{"formula": "Al7P5As2", "sg": "Cm", "case": "substitutional tin on the aluminum site (Sn_Al) (site 6 of 7), 1 of 21 replaced", "xc": "DFT-r2SCAN", "a-axis lattice constant [angstrom]": 17.07, "lattice constant b [angstrom]": 3.937, "lattice parameter c [angstrom]": 9.592, "average distance from the dopant site to its 4 nearest neighbors [angstrom]": 2.530, "relative change in mean atomic volume [%]": 0.782}